DFT results

Q: What does rev-vdW-DF2 give for adsorbed SiH4 on Me-amd-precovered (1.9 nm⁻²) Ni/Si-terminated NiSi(111) (1.54 nm² cell, Me-amd: N,N'-dimethylacetamidinate) (remark: this method missed its lab check on clean surfaces; an adsorbed state may be short-lived; the search may have missed a lower arrangement of the layer)?
A: The surface binding energy of the adsorbate, Eb (negative if bound) is -0.28 eV.

Task: estimate the HSE06 on r2SCAN geometries result for a Ga atom (with a share of the trapped electrons; neighbours O at 1.85, 1.89 and 1.91 Å; nearest metal Ga at 2.44 Å; 1.5 Å from the defect) at an O vacancy (charge 0; the missing O was bonded to 2 Ga and 1 Zn; nearest metals Ga at 1.2 Å, Ga at 1.5 Å, Zn at 2.7 Å, Ga at 3.5 Å and Zn at 3.6 Å) in amorphous ternary oxide containing gallium and zinc in a mole ratio of 2 to 1 (remark: such values missed their lab check; a learned potential made the glass; includes a lasting rearrangement of the glass).
Answer: ⁷¹Ga QCC (C_Q) -22.5 MHz and ηQ 0.35